Calculated properties

Calculations on selenium (P3121, trigonal) (+1.5% isotropic strain within the (0001) plane) with PBE+D3(BJ) yield a strain normal to the (0001) plane of -0.784 %.
With DFT-PBEsol, we obtain for LiInCo2O4 (C2/m, monoclinic) an energy of formation of -1.2 eV/atom.